First-principles data

O4 Si1 Zr1 [I4₁/amd, tetragonal], complex formed by a N dopant on an O site and a N dopant on an O site, -1 charge state, S = 1/2, symmetry close to C1; PBEsol on HSE06 geometries (remark: this charge is never the stable one); total net spin on nitrogen atoms: 0.84 electrons; total net spin on oxygen atoms: 0.14 electrons; total net spin on silicon atoms: 0.02 electrons; total net spin on zirconium atoms: 0.01 electrons
low quartz (SiO₂), complex formed by a Zr dopant on a Si site and a N dopant on an O site, +2 charge state, S = 1/2, symmetry close to C1; HSE06; total net spin on nitrogen atoms: 0.61 electrons; total net spin on oxygen atoms: 0.37 electrons; total net spin on silicon atoms: 0.01 electrons; total net spin on zirconium atoms: 0.01 electrons
sinoite (Si₂N₂O), vanadium dopant on a Si site, 0 charge state, S = 1/2, symmetry close to C1; r²SCAN on HSE06 geometries; total net spin on nitrogen atoms: 0.00 electrons; total net spin on oxygen atoms: 0.01 electrons; total net spin on silicon atoms: 0.04 electrons; total net spin on vanadium atoms: 0.95 electrons